## SiVZr [P4/nmm]
DFT-r2SCAN results
relative energy of the half-Heusler phase: 612 meV atom⁻¹

## RbZnBi [P63/mmc], type: half-Heusler
MS2 results
relative energy of the half-Heusler phase: 292 meV atom⁻¹